First-principles data

At the mBEEF level, a slab cut parallel to the (10-10) plane of AlYMg (about 9 Å thick, with Sc for the outermost Y) shows an electron work function of 4.0 eV.
According to DFT (r2SCAN), the (101) facet of Zn3Ni2Nb [P4/mmm] (10.9 Å film) has an electron work function of 4.5 eV.
At the DFT (PBEsol) level, the (010) surface of YNiAl3 [Pnma] (6.0 Å film) shows an electron work function of 4.1 eV.
At the DFT (PBEsol) level, the (100) facet of Ir5Fe4V4 [I4/m] (4.7 Å film) (remark: doubtful) shows an electron work function of 4.5 eV.